Simulation summary

EV93 run on CsCl-type RuSi [Pm3̄m, #221] finished: DOS within ~0.4 eV of E_F = 0.148 states/eV per atom
GFN1-xTB (tight binding) run on rhombohedral NbSSe [R3m, #160], superlattice with 1/1 periodicity finished: DOS within ~0.4 eV of E_F = 1.088 states/eV per atom
LDA+SOC run on tetragonal CHf₄N₂ [I4̄m2, #119] finished: DOS within ~0.4 eV of E_F = 0.485 states/eV per atom
r2SCAN+D3(BJ) run on orthorhombic Al [Cmcm, #63] finished: DOS within ~0.4 eV of E_F = 0.387 states/eV per atom
PBEsol+SOC run on monoclinic HfMgZr [P2/m, #10], superlattice with 1/1 periodicity finished: DOS within ~0.4 eV of E_F = 0.784 states/eV per atom
r2SCAN+rVV10 run on hexagonal NbTi [P6̄m2, #187], superlattice with 1/1 periodicity finished: DOS within ~0.4 eV of E_F = 1.275 states/eV per atom
DFT-HSE06 run on LaYIr2AlGa2 [Cm], 2 + 2 superlattice finished: DOS within ~0.4 eV of E_F = 0.379 states/eV per atom
DFT-HSE06 run on tetragonal ordered Cd₀.₅Hg₀.₅Te [P4/mmm, #123], superlattice with 1/1 periodicity finished: DOS within ~0.4 eV of E_F = 0.347 states/eV per atom
DFT (LDA) run on MnCoZn2 [P4/mmm] finished: DOS within ~0.4 eV of E_F = 0.736 states/eV per atom, spin polarisation in the vicinity of the Fermi level = -45.75 %, largest local spin magnetic moment μ_spin = 2.796 Bohr magnetons, MAE (positive for easy axis) = -0.006 meV atom⁻¹, K_MCA (> 0 for an easy axis) = -0.073 MJ/m³, M_orb for the most magnetic atomic species = 0.033 Bohr magnetons
DFT-r2SCAN run on tetragonal Al₂CoFeIr₂Mn₂ [P4̄m2, #115] (remark: doubtful: the cell's symmetry or starting geometry may have kept it from a lower structure) finished: DOS within ~0.4 eV of E_F = 0.568 states/eV per atom, spin polarisation in the vicinity of the Fermi level = -2.05 %
DFT-r2SCAN run on monoclinic Al₂Mg₂Zn [P2/m, #10] finished: DOS within ~0.4 eV of E_F = 0.373 states/eV per atom
SCAN run on tetragonal MnTiW [I4mm, #107] finished: DOS within ~0.4 eV of E_F = 0.454 states/eV per atom
DFT-r2SCAN run on orthorhombic Ge₄MoV [Cmmm, #65], superlattice with 1/1 periodicity finished: DOS within ~0.4 eV of E_F = 0.368 states/eV per atom
DFT-r2SCAN run on tetragonal OSTe₂U₂ [P4̄m2, #115], superlattice with 1/1 periodicity finished: DOS within ~0.4 eV of E_F = 0.542 states/eV per atom, spin polarisation in the vicinity of the Fermi level = 91.51 %, largest local spin magnetic moment μ_spin = 2.077 Bohr magnetons
DFT-PBEsol run on MnFe3 [P4/mmm] finished: DOS within ~0.4 eV of E_F = 1.078 states/eV per atom, spin polarisation in the vicinity of the Fermi level = 39.68 %, largest local spin magnetic moment μ_spin = 2.310 Bohr magnetons
PBEsol+SOC run on tetragonal GeNdPt₂Si [I4mm, #107], superlattice with 1/1 periodicity finished: DOS within ~0.4 eV of E_F = 1.712 states/eV per atom, largest local spin magnetic moment μ_spin = 2.997 Bohr magnetons, maximum absolute local orbital moment = 2.248 Bohr magnetons
rSCAN run on CaGeN [P4/nmm] finished: DOS within ~0.4 eV of E_F = 0.158 states/eV per atom
DFT-r2SCAN run on HfRh [Pm-3m] finished: DOS within ~0.4 eV of E_F = 0.878 states/eV per atom
r2SCAN+SOC run on orthorhombic GeLa₄PTe₂ [Cmmm, #65] finished: DOS within ~0.4 eV of E_F = 0.332 states/eV per atom
optB88-vdW run on tetragonal Ir₂Rh₂Y₃Zr [P4mm, #99], superlattice with 2/2 periodicity finished: DOS within ~0.4 eV of E_F = 0.542 states/eV per atom
DFT-HSE06 run on rhombohedral AgAuCdCuSc₄ [R3̄m, #166], superlattice with 2/2 periodicity finished: DOS within ~0.4 eV of E_F = 0.537 states/eV per atom
DFT-r2SCAN run on orthorhombic Au₂Ti [Cmcm, #63] finished: DOS within ~0.4 eV of E_F = 0.654 states/eV per atom, spin polarisation in the vicinity of the Fermi level = 13.13 %, largest local spin magnetic moment μ_spin = 0.744 Bohr magnetons
v2-sregTM run on cubic InZr₃ [Pm3̄n, #223] finished: DOS within ~0.4 eV of E_F = 1.157 states/eV per atom
DFT (LDA) run on tetragonal FeNb₂ [I4/mmm, #139] finished: DOS within ~0.4 eV of E_F = 1.015 states/eV per atom, spin polarisation in the vicinity of the Fermi level = 14.45 %, largest local spin magnetic moment μ_spin = 0.692 Bohr magnetons, MAE (positive for easy axis) = -0.009 meV atom⁻¹, K_MCA (> 0 for an easy axis) = -0.100 MJ/m³, M_orb for the most magnetic atomic species = 0.024 Bohr magnetons
BLYP run on Ba2Co3Rh3Pb4 [P6/mmm], 1 + 1 superlattice (remark: doubtful) finished: DOS within ~0.4 eV of E_F = 1.009 states/eV per atom, largest local spin magnetic moment μ_spin = 0.000 Bohr magnetons
DFT-PBEsol run on rhombohedral C₃Nb₂Ta₂ [R3m, #160], superlattice with 4/4 periodicity finished: DOS within ~0.4 eV of E_F = 0.298 states/eV per atom
DFT-PBEsol run on PdCuTe2Se2 [P2], 2 + 2 superlattice finished: DOS within ~0.4 eV of E_F = 0.521 states/eV per atom, isotropic shear modulus μ (Hill approximation) = 25.57 GPa, aggregate Young's modulus Y (VRH) = 68.53 GPa, isotropic Poisson ratio (VRH) = 0.340, polycrystalline longitudinal elastic wave velocity v_l = 3.710 km/s, transverse sound velocity v_t of the polycrystalline aggregate = 1.826 km/s
BEEF-vdW run on monoclinic HfOTi [P2/m, #10], superlattice with 1/1 periodicity finished: DOS within ~0.4 eV of E_F = 0.372 states/eV per atom
DFT-r2SCAN run on AmOBr [P4/nmm] (remark: doubtful) finished: DOS within ~0.4 eV of E_F = 0.782 states/eV per atom, spin polarisation in the vicinity of the Fermi level = 100 %
DFT-PBEsol run on NbAu3Zn2 [P4/mmm] finished: DOS within ~0.4 eV of E_F = 0.422 states/eV per atom
HISS run on IrRhGe2 [Pmc21], 1 + 1 superlattice finished: DOS within ~0.4 eV of E_F = 0.359 states/eV per atom
MVS run on rhombohedral Hf₃Nb₃Si₂ [R32, #155], superlattice with 1/1 periodicity finished: DOS within ~0.4 eV of E_F = 1.070 states/eV per atom